Computed values

monoclinic Bi8TeSe3S2 (space group Pm)
functional: GFN1-xTB (tight binding)
energy of mixing from Bi4Se2S and Bi4Te2S in the R-3m structure: 2.473 meV/atom